Calculated properties

Calculations on Zn3Be11S13 (P1) with r2SCAN yield a bulk modulus B0 of 77 GPa.
Calculations on SrZn2N2 (P-3m1) with Boltzmann equation in r²SCAN yield an off-diagonal fraction κOD/κL at 300 K (BTE, r2SCAN) of 2.77 %, a max/min LTC anisotropy at 300 K (DFT-r2SCAN + BTE) of 1.06, a lowest principal lattice thermal conductivity at 300 K from the phonon Boltzmann equation with r2SCAN force constants of 8.43 W m-1 K-1, an average phonon linewidth-to-frequency ratio at 300 K from the Boltzmann transport equation with r2SCAN of 3.22 % and an orientationally averaged κ_lat at 300 K from r2SCAN of 8.6 W m-1 K-1.
Calculations on the indium tin tantalum oxide InSnTaO6 (P312) (temperature: 300) with Boltzmann equation in r²SCAN yield a lattice thermal conductivity (κxx + κyy + κzz)/3 at 300 K (r2SCAN, BTE) of 17.35 W m-1 K-1, a r2SCAN phonon thermal conductivity κph in the direction of poorest heat conduction at 300 K of 17.0 W m-1 K-1, a max/min LTC anisotropy at 300 K (DFT-r2SCAN + BTE) of 1.06, an average phonon linewidth-to-frequency ratio at 300 K from the Boltzmann transport equation with r2SCAN of 1.44 % and an off-diagonal fraction κOD/κL at 300 K (BTE, r2SCAN) of 1.99 %.
With DD-r²SCANH with spin-orbit coupling, we obtain for InSi2P (Pmm2) a DD-r2SCANH minimum direct gap minus fundamental gap of 0.00 eV.